First-principles data

Si–O bond cleavage in Si(NH₂)₃-OSiH₃ (silicon oxynitride cluster model) via acid hydrolysis with H₃O⁺ in water, associative attack at 1 molar etchant, with 3 more water molecules included explicitly / LC-ωPBE-D3(BJ)/SMD//B3LYP-D4 (remark: this method missed its lab check; the change with temperature is unreliable; probably overstates the barrier, as another protonated group would leave first) / per-bond log10 TST rate (rate in s⁻¹) for 1 M etchant at T = 80 °C -3.2 / per-bond log10 TST rate (rate in s⁻¹) for 1 M etchant at T = 160 °C -0.4
aqueous-phase H₂O₂/NH₃ oxidation of the Si–Si bond in a Si(SiH₃)₂(OH)-SiH₃ cluster representing silicon, 3 additional explicit water molecules, 1 M preassociated etchant, stepwise oxidation / PBE0-D3(BJ)/SMD//B3LYP-D4 (remark: this method missed its lab check; the change with temperature is unreliable) / lg(k/s⁻¹) per bond from Eyring theory at 80 °C and c(preassociated etchant) = 1 mol/L 2.8